CoCu2Br4 in I-42m, No. 121 by r2SCAN+U+rVV10 => energy separation to the next valence band of the same spin 0.00 eV
huntite-type samarium ferroborate by r2SCAN+U => energy separation to the next valence band of the same spin 0.18 eV
Mn2RaO4 in P21/m, No. 11 by r2SCAN+U => energy separation to the next valence band of the same spin 0.28 eV
OsCd2K3O6 in C2/m, No. 12 by r²SCAN => energy separation to the next valence band of the same spin 0.12 eV